Simulation summary

compound, space group, case, theory, remark, result, experiment
free-standing 2H-WSe2 monolayer with Ti at the Se site, -, -, HSE06, a charge is only barely stable; such values missed their lab check, "acceptor level (0/1-) above Ev 2.01 eV; acceptor level (0/1-) below Ec 0.06 eV; Fermi-level position of the 0/-1 charge-state transition, with the vacuum level as zero -3.46 eV", -
wurtzite gallium mononitride, -, "W at an interstitial site, N↑ − N↓ equivalent to 1 μB at q = +5 and 0 μB at q = +4", HSE06, an unsure charge correction, transition level (5+/4+) above Ev 0.34 eV; transition level (5+/4+) below Ec 2.87 eV, -
zinc-blende cadmium monosulfide, "F-43m, #216", Li dopant on a Cd site, DD-RSH-CAM, this method missed its lab check, transition level (1+/1-) above Ev 0.77 eV; transition level (1+/1-) below Ec 1.91 eV, -
monoclinic hafnium(IV) oxide, "P21/c, #14", N at an interstitial site, DD-RSH-CAM, a lower state may be missing; the guest may have taken a host atom's site; this method missed its lab check, transition level (1-/3-) above Ev 4.30 eV; transition level (1-/3-) below Ec 2.49 eV, -
cubic scandium sesquioxide, "Ia-3, #206", C at an interstitial site, r2SCAN with HSE06 band edges, a lower state may be missing; the host's gap may be too narrow, double donor level (2+/1+) above Ev 3.02 eV; double donor level (2+/1+) below Ec 2.67 eV; donor level (1+/0) above Ev 3.65 eV; donor level (1+/0) below Ec 2.04 eV, -
zinc-blende GeSi, "F-43m, #216", Au dopant on a Ge site, HSE06, "spin-orbit coupling matters here, and is left out; less sure for a partly filled d or f shell; a charge may not be stable", double acceptor level (1-/2-) above Ev 0.94 eV; double acceptor level (1-/2-) below Ec 0.16 eV, -
Au_i in amorphous As2Se3, -, "cell average, taking the minimum-energy configuration from each cell", r2SCAN, not checked against measurements; a learned potential made the glass; the guest binds to a flaw of the glass in some cells, transition level (1+/1-) above Ev 0.65 eV, -
diamond cubic elemental silicon, "Fd-3m, #227", Li at a substitutional site, r2SCAN with HSE06 band edges, -, donor level (1+/0) above Ev 0.27 eV; donor level (1+/0) below Ec 0.87 eV; acceptor level (0/1-) above Ev 0.71 eV; acceptor level (0/1-) below Ec 0.43 eV, "Si (Fd-3m): defect level below the conduction band 0.033 eV (for Li, shallow donor); Si (diamond, Fd-3m): defect level below the conduction band 0.033 eV (for Li, donor)"
beta-trisilicon tetranitride, -, "Ti at an interstitial site, N↑ − N↓ equivalent to 3 μB at q = +1 and 2 μB at q = 0", HSE06, one charge is never the lowest (negative U), donor level (1+/0) above Ev 5.03 eV; donor level (1+/0) below Ec 0.73 eV, -
β-Ga2O3, C2/m, "Al on Ga's site next to interstitial O, in its lowest form at each charge", DD-r2SCAN, not checked against measurements, "transition level (0/2-) above Ev 3.95 eV; pressure coefficient of the (0/-2) charge transition level with respect to the valence band edge 3 meV/GPa; d(EC − ET)/dp, 0/-2 level 42 meV/GPa", -
monoclinic hafnium zirconate, "Pc, #7", "Mg dopant on a Hf site, N↑ − N↓ equivalent to 0 μB at q = 0 and 1 μB at q = -1", HSE06, the same atoms are lower as another defect; one charge is never the lowest (negative U), acceptor level (0/1-) above Ev 1.75 eV; acceptor level (0/1-) below Ec 3.87 eV, -
cubic diamond (carbon), -, "O at a substitutional site, lowest-energy configuration for each charge state", HSE06, the spin is unsure, "donor level (1+/0) above Ev 2.12 eV; pressure coefficient of the (+1/0) charge transition level with respect to the valence band edge 10 meV/GPa; d(EC − ET)/dp, +1/0 level -4 meV/GPa", -
ZrO2, P42/nmc, Ge on Zr's site, DD-RSH-CAM, -, transition level (0/2-) above Ev 5.15 eV; transition level (0/2-) below Ec 1.52 eV, -
interstitial oxygen in amorphous gallium zinc oxide (Ga:Zn = 2:1), -, "site hosting a peroxo group at defect charge 0, one O having Ga neighbors at 1.86 and 1.92 Å, its partner Ga at 2.04 Å and Zn at 2.11 Å", HSE06, "a learned potential made the glass; not checked against measurements, and a related check on crystals missed; one site in one model", transition level (0/2-) above Ev 0.95 eV, -
4H-SiC, P63mc, "vacancy of Si next to a vacancy of Si, on the quasi-cubic site of Si and the quasi-cubic site of Si, net spin 3 μB at charge -1 and 4 μB at charge -2", r2SCAN, the same atoms are lower as another defect; the spin is unsure; the pair isn't bound at some charges; this method missed its lab check, double acceptor level (1-/2-) above Ev 1.29 eV; double acceptor level (1-/2-) below Ec 1.32 eV, -
single Y atom adsorbed on a suspended 2H-MoSe2 monolayer, -, -, dielectric-dependent range-separated hybrid r2SCAN, the defect holds the carrier little better than the perfect sheet does; the same atoms are lower as another defect; such values missed their lab check, "acceptor level (0/1-) above Ev 2.44 eV; acceptor level (0/1-) below Ec -0.01 eV; Fermi-level position of the 0/-1 charge-state transition, with the vacuum level as zero -3.54 eV", -